Task: estimate the MACE-MPA-0 (machine-learned potential) result for YV2Al4 (space group I4/mmm).
Answer: lowest q = 0 optical phonon frequency ν_opt (minus sign if imaginary) 130.9 cm⁻¹

Task: estimate the r2SCAN result for MgScCu2 (space group Fm-3m) (-1% (111) biaxial strain).
Answer: lowest q = 0 optical phonon frequency ν_opt (minus sign if imaginary) 95.02 cm⁻¹